[r²SCAN] (010) orthorhombic Ba7Al4Ge9 surface in Fmm2, orthorhombic, terminated by half a layer of Ba over Al: electron work function = 2.50 eV
[r²SCAN] (310) monoclinic Pd2Se surface in C2/c, monoclinic, terminated by PdSe over Pd: electron work function = 5.15 eV
[r²SCAN] (110) orthorhombic Ti2BN surface in Cmcm, orthorhombic, terminated by Ti over N, Ti and B: electron work function = 3.10 eV
[r²SCAN] (110) orthorhombic Ti3VC4 surface in Cmmm, orthorhombic, terminated by half a layer of Ti over 2 C: electron work function = 2.88 eV